{"formula": "CH3 adlayer on the Ru(0001) surface", "case": "simulation cell of 1.02 nm² in the surface plane", "xc": "rev-vdW-DF2", "E_ads per adsorbate at 8.8 nm⁻² (average, negative = bound) [eV]": -2.11, "E_ads per adsorbate at 9.8 nm⁻² (average, negative = bound) [eV]": -1.96, "E_ads per adsorbate at 11.8 nm⁻² (average, negative = bound) [eV]": -1.63}
{"formula": "adlayer of PhMe on Mo(110)", "case": "simulation cell of 1.75 nm² in the surface plane", "xc": "optB88-vdW//rev-vdW-DF2", "remark": "not checked against measurements; a forced packing, past saturation", "E_ads per adsorbate at 2.9 nm⁻² (average, negative = bound) [eV]": -1.69}
{"formula": "layer of adsorbed COD on the Ir(211) slab", "case": "1.82 nm² cell, cod: 1,5-cyclooctadiene", "xc": "RPBE//rev-vdW-DF2", "remark": "not checked against measurements; a forced packing, past saturation", "E_ads per adsorbate at 3.8 nm⁻² (average, negative = bound) [eV]": 0.63}
{"formula": "1,3-cyclohexadiene on Rh(111)", "case": "1.01 nm² cell, chd: 1,3-cyclohexadiene", "xc": "optB88-vdW//rev-vdW-DF2", "remark": "not checked against measurements", "E_ads per adsorbate at 1.0 nm⁻² (average, negative = bound) [eV]": -2.30, "E_ads per adsorbate at 2.0 nm⁻² (average, negative = bound) [eV]": -2.15, "E_ads per adsorbate at 3.0 nm⁻² (average, negative = bound) [eV]": -2.04}